Simulation summary

crystal  symmetry  system  theory  result
As₅P  -  nanosheet, +0.75% biaxial strain in its plane  PBEsol  mean nearest-neighbour (NN) spacing 2.417 Å; geometric thickness (center to center of the outermost atoms) 2.581 Å; shortest bond length from As to its first coordination sphere 2.337 Å; longest As bond length in the first coordination shell 2.503 Å
CuV2Se6  C2/m  on the lattice of CuNb2Se6  r2SCAN+rVV10  mean nearest-neighbour (NN) spacing 2.456 Å; average distance from the V site to its 7 nearest neighbors 2.562 Å
Ta₃V₇FeAl  P3m1  on the lattice of Ta3Mn7FeAl  r2SCAN  mean nearest-neighbour (NN) spacing 2.508 Å; average V-site bond length (first coordination sphere) 2.558 Å
VRhAu  I4mm  -  r2SCAN  mean nearest-neighbour (NN) spacing 2.588 Å; a 3.205 Å; average distance from the V site to its 14 nearest neighbors 2.858 Å
VPd₃  Fmmm  +2% biaxial strain in the (001) plane, other dimensions held  PBEsol  mean nearest-neighbour (NN) spacing 2.740 Å; shortest bond length from V to its first coordination sphere 2.740 Å; longest V bond length in the first coordination shell 2.753 Å
Sr₂Cu₂BiSb  P4̄m2  on the lattice of Ca2Cu2BiSb  r2SCAN  mean nearest-neighbour (NN) spacing 2.832 Å; average distance from the Sr site to its 4 nearest neighbors 2.845 Å
Ga₄B₃P₇  R3  on the lattice of Ga4B3As7  HSE06  mean nearest-neighbour (NN) spacing 2.169 Å; average P-site bond length (first coordination sphere) 2.147 Å
NbWS₅  P2₁/m  on the lattice of NbWSe5  r2SCAN+rVV10  mean nearest-neighbour (NN) spacing 2.340 Å; average S-site bond length (first coordination sphere) 2.473 Å
ZrSnPtSe₃Te₃  Cm  +2.4% biaxial strain in the (100) plane, other dimensions held  r2SCAN+D3(BJ)  mean nearest-neighbour (NN) spacing 2.711 Å; shortest bond length from Pt to its first coordination sphere 2.537 Å; longest Pt bond length in the first coordination shell 2.688 Å
Rb₂CrCl₂Br₂  I4/mmm  on the lattice of Rb2MgCl2Br2  PBEsol  mean nearest-neighbour (NN) spacing 2.777 Å; average distance from the Cr site to its 6 nearest neighbors 2.529 Å
Mg2Al6N  Fm-3m  on the lattice of Mg2Sc6N  PBEsol  mean nearest-neighbour (NN) spacing 2.300 Å; average Al-site bond length (first coordination sphere) 2.041 Å
Ti₆ZnSn  P4/mmm  -3% uniaxial strain along [001], other dimensions held  r2SCAN  mean nearest-neighbour (NN) spacing 2.822 Å; shortest bond length from Zn to its first coordination sphere 2.789 Å; longest Zn bond length in the first coordination shell 2.872 Å
V₂CrSi₆  C222  +3% biaxial strain in the (100) plane, other dimensions held  r2SCAN  mean nearest-neighbour (NN) spacing 2.514 Å; shortest bond length from Si to its first coordination sphere 2.504 Å; longest Si bond length in the first coordination shell 2.712 Å
T′-phase lanthanum cuprate  -  +5.4% shear strain between [001] and [110]  r2SCAN  mean nearest-neighbour (NN) spacing 2.203 Å; shortest bond length from O to its first coordination sphere 1.997 Å; longest O bond length in the first coordination shell 2.382 Å
TaVO₄  Pmn2₁  on the lattice of TaNbO4  r2SCAN  mean nearest-neighbour (NN) spacing 1.918 Å; average distance from the V site to its 6 nearest neighbors 2.065 Å
Nb₅Ag₂  I4/mmm  +2.4% biaxial strain in the (110) plane, other dimensions held  r2SCAN  mean nearest-neighbour (NN) spacing 2.827 Å; shortest bond length from Ag to its first coordination sphere 2.846 Å; longest Ag bond length in the first coordination shell 3.402 Å